Calculated properties

[AM05] Nb8CN7 (#164) (remark: doubtful: it includes the strain energy of another functional's geometry): formation energy referenced to the P63/mmc phases of NbN and NbC = -15.26 meV per atom